Calculated properties

Task: estimate the HSE12s result for Na2Ag2Al (Immm).
Answer: mean density of states in a window of roughly ±0.2 eV centred on E_F 0.356 states/eV per atom

Task: estimate the HSE12s result for Mn2CdGe (I4mm) (remark: doubtful: the cells may be in different spin or electronic states, so their differences needn't come from the stated change).
Answer: mean density of states in a window of roughly ±0.2 eV centred on E_F 0.174 states/eV per atom and ⟨v_F⟩ 3.056 10⁵ m/s

Q: What does vdW-DF3-opt1 give for V5Au (Cmmm)?
A: The mean density of states in a window of roughly ±0.2 eV centred on E_F is 0.936 states/eV per atom.

Q: What does hybrid DFT (HSE06) give for Al4N3As (Pmm2) (on the lattice of Ga4N3As)?
A: The mean density of states in a window of roughly ±0.2 eV centred on E_F is 0.075 states/eV per atom.

Task: estimate the WC result for YPdP (P63/mmc) (+2% isotropic strain within the (0001) plane) (remark: doubtful: the average over energy may be far from the value at the Fermi level itself, and can even change the other way).
Answer: mean density of states in a window of roughly ±0.2 eV centred on E_F 0.359 states/eV per atom

Q: What does MS1 give for Mg2Pd (P-3m1)?
A: The mean density of states in a window of roughly ±0.2 eV centred on E_F is 0.352 states/eV per atom.

Q: What does DFT (LDA) give for LaIrNi (Imma)?
A: The mean density of states in a window of roughly ±0.2 eV centred on E_F is 0.644 states/eV per atom.

Q: What does r²SCAN+SOC give for BaCaCu (P4/nmm)?
A: The mean density of states in a window of roughly ±0.2 eV centred on E_F is 0.946 states/eV per atom.

Task: estimate the vdW-DF-cx result for Sc2IrCu (Fm-3m).
Answer: mean density of states in a window of roughly ±0.2 eV centred on E_F 0.593 states/eV per atom and ⟨v_F⟩ 4.853 10⁵ m/s

Task: estimate the MS-B86bl result for VMo5Ge2 (P-4m2).
Answer: mean density of states in a window of roughly ±0.2 eV centred on E_F 0.522 states/eV per atom

Q: What does optB88-vdW give for InGeTe2 (R-3m)?
A: The mean density of states in a window of roughly ±0.2 eV centred on E_F is 0.462 states/eV per atom and the ⟨v_F⟩ is 6.811 10⁵ m/s.

Task: estimate the rVV10 result for TiIrHgAl (F-43m).
Answer: mean density of states in a window of roughly ±0.2 eV centred on E_F 0.555 states/eV per atom, ⟨v_F⟩ 2.506 10⁵ m/s, elastic stiffness coefficient c11 141.7 GPa, elastic stiffness coefficient c12 156.2 GPa and elastic stiffness coefficient c44 38.00 GPa

Task: estimate the DFT (LDA) result for W2Co (I4/mcm).
Answer: mean density of states in a window of roughly ±0.2 eV centred on E_F 0.872 states/eV per atom

Task: estimate the vdW-DF3-opt1 result for IrCuGaAl (Cmme).
Answer: mean density of states in a window of roughly ±0.2 eV centred on E_F 0.090 states/eV per atom

Task: estimate the hybrid DFT (HSE06) result for CaMoAsO6 (P312) (with the lattice vectors of BaMoAsO6).
Answer: mean density of states in a window of roughly ±0.2 eV centred on E_F 0.241 states/eV per atom

Task: estimate the DFT (PBEsol) result for CaGa3Al (I4mm) (P = 2 GPa).
Answer: mean density of states in a window of roughly ±0.2 eV centred on E_F 0.184 states/eV per atom

Task: estimate the r²SCAN+rVV10 result for Hf2CrIn (P4/mmm).
Answer: mean density of states in a window of roughly ±0.2 eV centred on E_F 0.611 states/eV per atom and ⟨v_F⟩ 3.401 10⁵ m/s

Task: estimate the SCAN result for ordered SrMg0.5Zn0.5 (P4/mmm) ([100], [001] shear strain component = +3.38%).
Answer: mean density of states in a window of roughly ±0.2 eV centred on E_F 0.748 states/eV per atom, ⟨v_F⟩ 4.407 10⁵ m/s, energy difference ΔE with respect to the unstrained lattice 3.234 meV atom⁻¹ and τ 0.877 GPa

Task: estimate the rMS-RPBEl result for ordered Sn0.375Si0.125Ge0.5 (Pmm2).
Answer: mean density of states in a window of roughly ±0.2 eV centred on E_F 0.056 states/eV per atom

Q: What does DFT (LDA) give for ZrTiSi (I4/mmm) (+2.4% isotropic strain within the (001) plane)?
A: The mean density of states in a window of roughly ±0.2 eV centred on E_F is 0.982 states/eV per atom, the energy difference ΔE with respect to the unstrained lattice is 17.40 meV atom⁻¹ and the average in-plane normal stress (+ tensile, − compressive) is 6.596 GPa.

Q: What does WC give for WCoGe (P63mc) (on the lattice of NbCoGe)?
A: The mean density of states in a window of roughly ±0.2 eV centred on E_F is 0.998 states/eV per atom.

Q: What does r²SCAN+D3(BJ)-ATM give for Pt3CuAl2 (P3m1) (+2.4% isotropic strain within the (0001) plane)?
A: The mean density of states in a window of roughly ±0.2 eV centred on E_F is 0.463 states/eV per atom, the energy difference ΔE with respect to the unstrained lattice is 13.72 meV atom⁻¹ and the average in-plane normal stress (+ tensile, − compressive) is 5.977 GPa.

Q: What does AM05 give for CaHfCu2 (P4/mmm)?
A: The mean density of states in a window of roughly ±0.2 eV centred on E_F is 0.799 states/eV per atom and the ⟨v_F⟩ is 3.166 10⁵ m/s.

Task: estimate the DFT (r2SCAN) result for Au2NiSn (P4/mmm).
Answer: mean density of states in a window of roughly ±0.2 eV centred on E_F 0.585 states/eV per atom, ⟨v_F⟩ 5.646 10⁵ m/s, Drude ħω_p (rms average over x, y and z) 5.928 eV, ħω_p,ab 6.099 eV, c-axis unscreened plasma energy 5.571 eV and (ρλ)_avg over directions 9.415 10⁻¹⁶ Ω m²

Q: What does DFT (LDA) give for rock-salt scandium monoselenide?
A: The mean density of states in a window of roughly ±0.2 eV centred on E_F is 0.575 states/eV per atom and the ⟨v_F⟩ is 6.806 10⁵ m/s.

Q: What does DFT (PBEsol) give for CaLi2 (Fd-3m) (with the lattice vectors of CaAl2)?
A: The mean density of states in a window of roughly ±0.2 eV centred on E_F is 0.845 states/eV per atom, the Drude ħω_p (rms average over x, y and z) is 4.406 eV and the (ρλ)_avg over directions is 10.88 10⁻¹⁶ Ω m².

Q: What does hybrid DFT (HSE06) give for V3Mo2 (R-3m) (-2.25% [0001] uniaxial strain)?
A: The mean density of states in a window of roughly ±0.2 eV centred on E_F is 0.614 states/eV per atom, the energy difference ΔE with respect to the unstrained lattice is 4.126 meV atom⁻¹ and the uniaxial stress (tension positive) is -3.850 GPa.

Task: estimate the DFT (r2SCAN) result for CuMg3Zn2 (Amm2) (with the lattice vectors of AgMg3Zn2).
Answer: mean density of states in a window of roughly ±0.2 eV centred on E_F 0.247 states/eV per atom

Q: What does OFR2 give for Ca2Au2AsSb (P3m1)?
A: The mean density of states in a window of roughly ±0.2 eV centred on E_F is 0.066 states/eV per atom.

Q: What does hybrid DFT (HSE06) give for In2Te (R-3m) (P = 6 GPa)?
A: The mean density of states in a window of roughly ±0.2 eV centred on E_F is 0.328 states/eV per atom.

Q: What does r²SCAN+SOC give for YbNi2Si2 (I4/mmm) (+1.5% isotropic strain within the (100) plane)?
A: The mean density of states in a window of roughly ±0.2 eV centred on E_F is 2.365 states/eV per atom.

Task: estimate the DFT (PBEsol) result for ZrNbSiC (P63mc) (with the lattice vectors of ZrNbAlC).
Answer: mean density of states in a window of roughly ±0.2 eV centred on E_F 0.412 states/eV per atom